{"compound": "monoclinic Nb2Ni7", "space_group": "C2/m, No. 12", "method": "r2SCAN", "shortest interatomic distance [Å]": 2.269}